DFT results

4H-silicon carbide (P6_3mc, #186), As interstitial defect, most stable configuration on the diffusion path by DFT-HSE06 (remark: not checked against measurements) → relaxation volume at charge +3, Fermi level at the top of the valence band 26.2 Å3, trace of the relaxation volume tensor for q = +3, EF at the CBM 27.3 Å3